Simulation summary

At the DFT-r2SCAN level, rhombohedral Co₃S₈ (cobalt sulfide) (R-3, #148) shows a maximum on-site magnetic moment of 0.46 μB, a Js of 0.07 T, a magnitude of the spin polarization at the Fermi level of 100 % and an energy change from FM to the most stable non-FM ordering of 11 meV per magnetic atom. At the DFT-r2SCAN level, tetragonal intermetallic Mn₃Al (I4/mmm, #139) shows a maximum on-site magnetic moment of 3.61 μB, a Js of 0.44 T, a magnitude of the spin polarization at the Fermi level of 79 % and an energy change from FM to the most stable non-FM ordering of -146 meV per magnetic atom. According to DFT-PBE, cubic intermetallic V₂Pt (Fm-3m, #225) has a maximum on-site magnetic moment of 1.41 μB, a Js of 0.00 T, a magnitude of the spin polarization at the Fermi level of 0.0 % and an energy change from FM to the most stable non-FM ordering of -30 meV per magnetic atom. At the r2SCAN+U level, Mn2F5 (C2/m) shows a maximum on-site magnetic moment of 4.09 μB, a Js of 0.00 T and an energy change from FM to the most stable non-FM ordering of -8.4 meV per magnetic atom.